* BSe (space group Fm-3m): LDA (remark: doubtful: it includes the strain energy of another functional's geometry) relative total energy (R-3m phase taken as zero) 1007 meV atom⁻¹
* SrCaO2 (space group I41/amd): RPA@r2SCAN relative total energy (R-3m phase taken as zero) 9.54 meV atom⁻¹
* Bi2Te3 (space group R3m): HSE06+D3(BJ) (remark: doubtful: it includes the strain energy of another functional's geometry) relative total energy (R-3m phase taken as zero) 19.81 meV atom⁻¹
* SiP (space group R3m): r2SCAN+rVV10 relative total energy (R-3m phase taken as zero) 0.19 meV atom⁻¹
* 2H-AgAlO2: LDA (VWN) relative total energy (R-3m phase taken as zero) 0.00 meV atom⁻¹
* MgCdO2 (space group R3m): RPA@r2SCAN relative total energy (R-3m phase taken as zero) 93.85 meV atom⁻¹
* InS (space group Fm-3m): HSE06+D3(BJ) (remark: doubtful: it includes the strain energy of another functional's geometry) relative total energy (R-3m phase taken as zero) 150.1 meV atom⁻¹
* AgRhS2 (space group P3m1): LDA (remark: doubtful: it includes the strain energy of another functional's geometry) relative total energy (R-3m phase taken as zero) 72.97 meV atom⁻¹
* ScAuS2 (space group P3m1): PET-MAD-S 1.6 (machine-learned potential) relative total energy (R-3m phase taken as zero) 152.3 meV atom⁻¹
* ordered MgS0.5Se0.5 (space group P-4m2): WC (remark: doubtful: it includes the strain energy of another functional's geometry) relative total energy (R-3m phase taken as zero) 60.52 meV atom⁻¹
* CdI2-type ZrSe2: RPA@r2SCAN relative total energy (R-3m phase taken as zero) -9.75 meV atom⁻¹
* ordered BaS0.5Te0.5 (space group P4/mmm): GGA-PBEsol relative total energy (R-3m phase taken as zero) 59.30 meV atom⁻¹
* GaSe (space group Fm-3m): HSE06+D3(BJ) (remark: doubtful: it includes the strain energy of another functional's geometry) relative total energy (R-3m phase taken as zero) 228.5 meV atom⁻¹
* CaMgS2 (space group P4/mmm): LDA relative total energy (R-3m phase taken as zero) 48.92 meV atom⁻¹, orientationally averaged effective hole mass (harmonic average) 0.432 mₑ
* Bi2Se2Te (space group R3m): PET-OMat-S+D3(BJ) (machine-learned potential) relative total energy (R-3m phase taken as zero) -37.69 meV atom⁻¹
* Sr2SeTe (space group P4/mmm): r²SCAN relative total energy (R-3m phase taken as zero) 25.47 meV atom⁻¹
* AgAlS2 (space group P3m1): RPA@r2SCAN relative total energy (R-3m phase taken as zero) 14.58 meV atom⁻¹